First-principles data

Crystal  Space group  Case  Functional  Formation energy [eV]
barium strontium iron oxide (BaSrFeO₄)  Cmcm  neutral V_Sr defect, vs. pure elements, 28 atoms/cell  PBEsol  6.40
BaTlO₆I  P312  neutral Tlᵢ defect, vs. pure elements, 27 atoms/cell  PBEsol  1.50